- HgBe4S5 (I-4m2), -1% uniaxial strain along [110]: DFT-PBEsol (remark: without LO-TO splitting) highest Γ-point phonon frequency 638 1/cm
- TaSiC₂ (P6₃mc, No. 186): DFT (r2SCAN) ΔHf -0.01 eV atom⁻¹
- MgZn₂O₃ (P3m1, No. 156), at 10 GPa: SCAN+rVV10 V/N 11.0 Å³ per atom
- Ga4PSb3 (Cm), -1.6% biaxial strain in the (001) plane: MGGAC computed band-gap energy 0.46 eV